{"formula": "initially bare Al(100), then modified (added O: 3.1 per nm²)", "case": "recoil ejection of O from the surface, kick along the outward normal to the O atom, which has 3 O-Al bonds to the surface and is outermost, 1.27 nm² cell at 0 K", "xc": "r2SCAN molecular dynamics", "remark": "not checked against measurements", "estimated asymptotic outward kinetic energy of O for an initial recoil energy of 10.07 eV [eV]": 0.34, "estimated asymptotic outward kinetic energy of O for an initial recoil energy of 10.51 eV [eV]": 1.18, "estimated asymptotic outward kinetic energy of O for an initial recoil energy of 11.45 eV [eV]": 2.46}
{"formula": "fluorinated wurtzite ZnO(0001), with 5.6 bridging F per nm²", "case": "recoil ejection of O from the surface, kick along the outward normal to the O atom, which has 4 O-Zn bonds to the surface and lies 1.69 Å below the highest atom, 1.08 nm² cell at 0 K", "xc": "r2SCAN molecular dynamics", "remark": "not checked against measurements", "estimated asymptotic outward kinetic energy of O for an initial recoil energy of 8.959 eV [eV]": 0.24, "estimated asymptotic outward kinetic energy of O for an initial recoil energy of 10.05 eV [eV]": 1.68}
{"formula": "bare monoclinic ZrO2(-111)", "case": "recoil ejection of O from the surface, kick 25° from the outward normal at a random open azimuth to the O atom, which has 2 O-Zr bonds to the surface and is outermost, 1.33 nm² cell at 0 K", "xc": "r2SCAN molecular dynamics", "remark": "not checked against measurements", "estimated asymptotic outward kinetic energy of O for an initial recoil energy of 13.18 eV [eV]": 0.15, "estimated asymptotic outward kinetic energy of O for an initial recoil energy of 13.91 eV [eV]": 0.73, "estimated asymptotic outward kinetic energy of O for an initial recoil energy of 14.89 eV [eV]": 1.55}